DFT results

- GaS (P63mc): LDA hole conductivity effective mass (directional harmonic mean) 0.361 mₑ
- Y2GeSiO7 (Cm, No. 8), under uniaxial strain of -0.75% in the [001] direction: GGA-PBE (remark: doubtful) hole conductivity effective mass (directional harmonic mean) 2.946 mₑ
- Pb2ZrTiO6 (Pmm2), -2.25% biaxial strain in the (001) plane: SCAN (remark: doubtful) hole conductivity effective mass (directional harmonic mean) 0.517 mₑ
- InScO3 (Cm, No. 8), lattice fixed to that of InGaO3: mBJ hole conductivity effective mass (directional harmonic mean) 2.005 mₑ
- GaAlAsSb (R3m, No. 160): r²SCAN hole conductivity effective mass (directional harmonic mean) 0.153 mₑ
- lead tellurite (P2_1/m, No. 11), uniaxial [010] strain of +2%, laterally clamped: GGA-PBEsol hole conductivity effective mass (directional harmonic mean) 1.236 mₑ
- ordered Ga0.75Al0.25N (Pm, No. 6): r²SCAN hole conductivity effective mass (directional harmonic mean) 0.521 mₑ
- aluminum phosphate (I-4, No. 82), under uniaxial strain of +1.2% in the [110] direction: GGA-PBEsol hole conductivity effective mass (directional harmonic mean) 3.594 mₑ, total energy per atom referenced to zero strain 0.019 meV/atom, axial stress under uniaxial loading (tensile positive) 0.421 GPa
- LiBO2 (P21/c), at 4 GPa: PW91 (remark: doubtful) hole conductivity effective mass (directional harmonic mean) 2.063 mₑ
- niobium pentachloride (I4/m, No. 87): r2SCAN+D3(BJ) (remark: doubtful) hole conductivity effective mass (directional harmonic mean) 3.640 mₑ
- Mn2SeSO8 (Amm2, No. 38), (001) plane strained biaxially by +1%: GGA-PBE hole conductivity effective mass (directional harmonic mean) 1.171 mₑ, maximum local spin moment 4.511 Bohr magnetons, total energy per atom referenced to zero strain 0.678 meV/atom, direction-averaged in-plane stress σip (positive for tension) 1.088 GPa
- B2 rubidium chloride, (110) plane strained biaxially by +0.5%: GGA-PBEsol (remark: doubtful) hole conductivity effective mass (directional harmonic mean) 1.387 mₑ
- BaSrHfTiO6 (P4/nmm), -0.75% biaxial strain in the (001) plane: r²SCAN (remark: doubtful) hole conductivity effective mass (directional harmonic mean) 1.373 mₑ
- Mg4TiSiO8 (P3m1, No. 156): GGA-PBEsol hole conductivity effective mass (directional harmonic mean) 2.873 mₑ, modulus of rigidity (Hill average) 56.81 GPa, Hill-averaged Young's modulus 146.5 GPa, elastic stiffness constant C11 166.6 GPa, elastic stiffness constant C12 75.90 GPa
- Ti2Sn3O10 (Cmmm, No. 65): r²SCAN hole conductivity effective mass (directional harmonic mean) 1.638 mₑ, total energy with respect to the Cmm2-ordered phase -3.813 meV/atom
- InGaAlN3 (Imm2, No. 44), (001) plane strained biaxially by +1.2%: GGA-PBE hole conductivity effective mass (directional harmonic mean) 0.337 mₑ, total energy per atom referenced to zero strain 2.301 meV/atom, direction-averaged in-plane stress σip (positive for tension) 2.380 GPa
- BaMoSe4 (I4_1/a, No. 88): GGA-PBEsol hole conductivity effective mass (directional harmonic mean) 0.794 mₑ
- LaYHf2O7 (Imma, No. 74), (100) plane strained biaxially by +0.5%: GGA-PBEsol hole conductivity effective mass (directional harmonic mean) 0.729 mₑ, total energy per atom referenced to zero strain 0.635 meV/atom, direction-averaged in-plane stress σip (positive for tension) 1.730 GPa
- Al4Se3S (P3m1): GGA-PBE hole conductivity effective mass (directional harmonic mean) 0.465 mₑ
- TiRuTe (F-43m, No. 216): GGA-PBE hole conductivity effective mass (directional harmonic mean) 0.598 mₑ, modulus of rigidity (Hill average) 53.99 GPa, Hill-averaged Young's modulus 144.2 GPa, elastic stiffness constant C11 219.9 GPa, elastic stiffness constant C12 109.6 GPa
- InBAlN3 (P21): r²SCAN hole conductivity effective mass (directional harmonic mean) 0.953 mₑ
- In3GaSe3S, 2D sheet, -1.5% in-plane biaxial strain: GGA-PBE hole conductivity effective mass (directional harmonic mean) 0.298 mₑ
- CuMnO2 (P-1): vdW-DF-cx (remark: doubtful) hole conductivity effective mass (directional harmonic mean) 2.186 mₑ
- Tl2CuInCl6 (P-3m1): GGA-PBE (remark: doubtful) hole conductivity effective mass (directional harmonic mean) 5.680 mₑ